Computed values

crystal; case; functional; remark; result
cubic diamond (C); substitutional cadmium, charge -1, spin 1/2, about C3v symmetry, nucleus: C with 4 C at 1.52 to 1.55 Å, 2.29 Å from the atom with the most spin, mean of 3 alike; r²SCAN on HSE06 geometries; in a test radical the isotropic part was over 25% off the all-electron value; "isotropic ¹³C hyperfine coupling constant 36.1 MHz; axial component b of the carbon-13 hyperfine tensor (A∥ = a + 2b) 4.54 MHz"
4H-SiC; beryllium at the carbon position, 4H polytype, charge +1, spin 3/2, on the quasi-cubic site of C, about C3v symmetry, nucleus: C with 4 Si at 1.85 to 1.90 Å, 3.09 Å from the atom with the most spin, mean of 3 alike; PBEsol on HSE06 geometries; this charge is never the stable one; "isotropic ¹³C hyperfine coupling constant 5.79 MHz; axial component b of the carbon-13 hyperfine tensor (A∥ = a + 2b) 2.14 MHz; N↑ − N↓ in the atom's Voronoi cell 0.065 electrons"